First-principles data

Crystal & Space group & Case & Theory & Result \\
\hline
BiCaIn$_2$ & P4/mmm, No. 123 & (001) surface & r2SCAN+rVV10 & E$_{surf}$ 0.55 J/m² \\
CaCsO$_3$Tl & C2/c, No. 15 & - & r2SCAN & calculated density 6.35 g/cm^3; ΔE vs. competing phases 7 meV per atom; cohesive energy (E$_{coh}$) 4.01 eV per atom \\